| Compound | Space group | Functional | Remark | Unsigned degree of spin polarisation at EF [%] | Energy advantage of parallel spin alignment over the best alternative arrangement [meV per magnetic atom] |
|---|---|---|---|---|---|
| Na2La2Mn2AlO10 | I4/mmm, tetragonal | DFT (r2SCAN) | the magnetic order is undecided | 83 | 1 |